ZrSi2O6 (C2/c, monoclinic), (110) surface plane; r²SCAN; ionization potential (IP): 7.2 eV
ordered Mg0.25Zn0.75Se (I-42m, tetragonal), (102) surface plane; r²SCAN; ionization potential (IP): 6.1 eV
YSc3O6 (P2_1/m, monoclinic), (30-1) surface plane; r²SCAN; ionization potential (IP): 6.2 eV
NiTeO4 (P21/c), (11-1) surface; r²SCAN; ionization potential (IP): 7.2 eV
GaAlP2 (P-4m2), (112) surface; r2SCAN+rVV10; ionization potential (IP): 5.8 eV
ZnCN2 (I-42d, tetragonal), (110) surface plane; r²SCAN; ionization potential (IP): 6.3 eV